Calculated properties

Formula	Space group	System	Theory	Remark	Result
UK2GeO6	No. 84	-	r²SCAN	-	dominant Raman mode frequency 752 cm-1; strongest Raman peak area as % of total spectral area 28; differential Raman cross section per unit volume of the strongest line 190 ×10⁻⁹ per cm per sr; Raman scattering efficiency integrated over the whole spectrum 660 ×10⁻⁹ per cm per sr; orientationally averaged clamped-ion permittivity 3.26
Na6MnTe4 (sodium manganese telluride)	No. 186	-	r²SCAN+rVV10	without LO-TO splitting	ω_max(Γ) 212 cm-1
Ba2ZrSnO6 (barium zirconium tin oxide)	No. 225	negative charge carriers (e⁻)	r²SCAN with spin–orbit coupling	-	(S²σ/τ)_max at T = 600 K subject to abs(S) ≥ 100 μV/K 27 ×10¹⁰ W/(m K² s)
GaSrSbO	No. 186	temp. 300 K	r²SCAN	-	median heat-carrier speed in the most thermally conductive direction 1.6 km s⁻¹; τ_median of heat carriers along the axis of largest κ 16 ps
KAuSe2	P4/mbm	at 300 K	r²SCAN+rVV10	-	median group speed of heat-carrying modes in the direction of poorest heat conduction 0.94 km s⁻¹; median heat-carrier lifetime in the least thermally conductive direction 14 ps
ZnSrOS	No. 186	temp. 300 K	r²SCAN	-	phonon frequency at 50% of cumulative κ_lat (grain size 100 nm) 79 cm-1; phonon frequency at 90% of cumulative κ_lat (grain size 100 nm) 184 cm-1
Cr-Ga compound CrGa4	No. 229	-	r²SCAN with spin–orbit coupling	The undoped crystal's own electrons and holes change the coefficient by 10 μV/K or more up to 10²¹ per cm³ at 300 K, up to 10²¹ at 600 K and up to 10²¹ at 900 K, and the second set's often at heavier doping and lower temperature too. Those values hang on the overlap, and on giving electrons and holes the same relaxation time. HSE06 gives these bands no gap	300 K thermoelectric power (TEP) without doping 19 μV K⁻¹; 600 K thermoelectric power (TEP) without doping 26 μV K⁻¹; 900 K thermoelectric power (TEP) without doping 23 μV K⁻¹
GaCr5Se8 (gallium chromium selenide)	No. 216	temp. 300 K	r²SCAN	-	median free path of the heat carriers 99 nm; median speed of heat-carrying phonons 2.3 km s⁻¹; median relaxation time of heat-carrying phonons 35 ps
CuYCaSe2S	No. 63	hole-type charge carriers	HSE06 with spin–orbit coupling	-	thermoelectric power at 900 K and a carrier density of 1e+18 cm⁻³ 655 μV K⁻¹; thermoelectric power at 900 K and a carrier density of 1e+19 cm⁻³ 458 μV K⁻¹; thermoelectric power at 900 K and a carrier density of 1e+20 cm⁻³ 272 μV K⁻¹; thermoelectric power at 900 K and a carrier density of 1e+21 cm⁻³ 130 μV K⁻¹
La3BO3N2	No. 62	temp. 600 K	r²SCAN	-	median free path of the heat carriers 6.0 nm; median speed of heat-carrying phonons 2.5 km s⁻¹; median relaxation time of heat-carrying phonons 2.3 ps
Ag2SiSe3	No. 9	hole-type charge carriers	HSE06 with spin–orbit coupling	-	thermoelectric power at 900 K and a carrier density of 1e+18 cm⁻³ 756 μV K⁻¹; thermoelectric power at 900 K and a carrier density of 1e+19 cm⁻³ 558 μV K⁻¹; thermoelectric power at 900 K and a carrier density of 1e+20 cm⁻³ 360 μV K⁻¹; thermoelectric power at 900 K and a carrier density of 1e+21 cm⁻³ 161 μV K⁻¹
GaSiAsSe	No. 156	-	r²SCAN+rVV10 and r²SCAN	-	frequency of the strongest IR mode 216 cm-1; intensity of the strongest IR band 278 km/mol; infrared intensity sum 471 km/mol; max. polar LO freq. 450 cm-1